Calculated properties

Compound  Space group  Method  Largest atomic spin magnetic moment [μ_B]  ΔE_mix vs. C2/m FeBi2F8 and C2/m FeSb2F8 [meV/atom]
Fe2Bi3SbF16  Cm  DFT-HSE06  3.612  8.320